Calculations on the Tl_Hg defect in MgHgZnSe₃ (space group P3m1, trigonal) (1 in every 4 substituted) with PBEsol+D3(BJ) (remark: doubtful: the moment doesn't fit the electron count, so bands are partly filled on this k-mesh) yield a net spin moment of the cell of 0.554 μB and a largest spin moment on one atom of 0.098 μB.
With r²SCAN+D4, we obtain for the Sb_Se defect in Cd₃S₂Se (space group Fdd2, orthorhombic) (1 in every 4 substituted) (remark: doubtful: the moment doesn't fit the electron count, so bands are partly filled on this k-mesh) a net spin moment of the cell of 0.778 μB and a largest spin moment on one atom of 0.240 μB.
Calculations on the Cu_Mg defect in ilmenite-type magnesium metagermanate (1 in every 8 substituted) with r²SCAN+D3(BJ) yield a net spin moment of the cell of 1 μB and a largest spin moment on one atom of 0.685 μB.
Calculations on the Fe_V defect in zircon lutetium vanadate (1 in every 6 substituted) with r²SCAN yield a net spin moment of the cell of 3 μB and a largest spin moment on one atom of 2.192 μB.
With BEEF-vdW, we obtain for the neutral Fᵢ defect in MnTe₂S₆ (space group C2/m, monoclinic) (27-atom host supercell) a net spin moment of the cell of 10 μB and a largest spin moment on one atom of 3.533 μB.
Calculations on a neutral Y vacancy in LiYPo2 (space group R-3m) (28-atom cell) with HSE06 (remark: doubtful) yield a net spin moment of the cell of 1 μB.
Calculations on Cu substituting for Cd (site 3 of 4) in MgCd4Zn3S8 (space group Cm) (12.5% Cu) with HSE06 (remark: doubtful) yield a net spin moment of the cell of 0.000 μB and a largest spin moment on one atom of 0.000 μB.
With r²SCAN, we obtain for a neutral Bi vacancy in a sheet of ZnBi2F12 (30-atom cell) a net spin moment of the cell of 1 μB and a largest spin moment on one atom of 0.610 μB.
Calculations on the Sb_S defect (site 3 of 7) in Cd₄HgZn₂S₇ (space group Cm, monoclinic) (1 in every 21 substituted) with r²SCAN+D3(BJ) yield a net spin moment of the cell of 1 μB and a largest spin moment on one atom of 0.265 μB.
Calculations on the Ba_Rb defect (site 2 of 2) in Rb₂PdF₂Cl₂ (space group Pmm2, orthorhombic) (1 in every 8 substituted) with r²SCAN yield a net spin moment of the cell of 1 μB and a largest spin moment on one atom of 0.180 μB.
With PBEsol, we obtain for the P_O defect (site 2 of 4) in carlfriesite (CaTe₃O₈) (1 in every 16 substituted) a net spin moment of the cell of 1 μB and a largest spin moment on one atom of 0.159 μB.
With vdW-DF-cx, we obtain for the Se_I defect (site 3 of 3) in LuSbI₆ (space group C2, monoclinic) (1 in every 24 substituted) a net spin moment of the cell of 0.982 μB and a largest spin moment on one atom of 0.553 μB.
With rVV10, we obtain for the Ru_Mo defect in 2H-molybdenum(IV) selenide (space group P6₃/mmc, hexagonal) (1 in every 8 substituted) (remark: doubtful: the moment doesn't fit the electron count, so bands are partly filled on this k-mesh) a net spin moment of the cell of 1.25 μB and a largest spin moment on one atom of 0.467 μB.
Calculations on the neutral V_Hf defect in Hf₃S₅Te (space group P31m, trigonal) (54-atom host supercell) with r²SCAN+D3(BJ) (remark: doubtful: the cell, or its vacuum, may be too small for this result) yield a net spin moment of the cell of 1.901 μB and a largest spin moment on one atom of 0.744 μB.
Calculations on Zn substituting for Al (next to 1 In and 3 Se) in InGa2AlSe4 (space group P3m1) (1 in 6) with LDA (remark: doubtful) yield a net spin moment of the cell of 0.000 μB and a largest spin moment on one atom of 0.000 μB.
With PBEsol, we obtain for the Mo_Cu defect in delafossite LaCuO₂ (1 in every 8 substituted) a net spin moment of the cell of 5 μB.